{"compound": "one chlorine atom introduced into the amorphous Ir45Ta55 structure", "system": "in the deepest energy well of each simulation box, averaged over boxes", "method": "r²SCAN", "remark": "a most stable site has a host atom moved to another place, and a lower one may have been missed; a learned potential made the glass", "distance from Cl to the nearest host atom [angstrom]": 2.43, "Cl coordination number": 5.3}